Si(100)-(2×1):NH2,H (one pair per dimer, NH2 confined to one side of the dimer row), reaction Si-H* + Hf(NEtMe)4 → Si-Hf(NEtMe)3* + HNEtMe (Hf(NEtMe)4 = tetrakis(ethylmethylamido)hafnium), A = 1.18 nm² per cell
functional: r2SCAN+rVV10
remark: this method missed its lab check on barriers; a lower path may exist; crowded by its periodic images
ETS − EIS, with the adsorbed state as initial state (IS): 1.12 eV
energy of the transition state with respect to the separated reactants: 0.15 eV

bare TiN(100), reaction Ru(tmm)(CO)3 → Ru(tmm)(CO)2* + CO* (Ru(tmm)(CO)3 = tricarbonyl(trimethylenemethane)ruthenium) at a full inhibitor layer of 1-octanethiol (bound by OctSH → C8H17S* + ½ H2; 5.6 per nm²), less one molecule per cell,, 1.78 nm² cell
functional: r2SCAN+rVV10
remark: not checked against measurements; a higher saddle may lie on the way; from a constrained structure, not a true saddle; its electronic state is in doubt; the reference layer relaxed to a lower form
ETS − EIS, with the adsorbed state as initial state (IS): 2.48 eV

β-Si3N4(0001) surface with 6.0 Cl atoms and 6.0 NH groups per nm², reaction Cl* + HfCp(NMe2)3 → NMe2* + Hf(C5H5)Cl(NMe2)2 (HfCp(NMe2)3 = (cyclopentadienyl)tris(dimethylamido)hafnium), A = 1.50 nm² per cell
functional: r2SCAN+rVV10
remark: this method missed its lab check on barriers
ETS − EIS, with the adsorbed state as initial state (IS): 2.70 eV
energy of the transition state with respect to the separated reactants: 2.07 eV